First-principles data

- Ta2O5 (space group Cmmm, no. 65), molybdenum dopant on a tantalum site, 1 in every 8 substituted: PBEsol net spin magnetisation per cell 1 μB
- CrMo3N4 (space group P-3m1, no. 164): r²SCAN N(E) within ~0.2 eV of E_F 0.439 states/eV per atom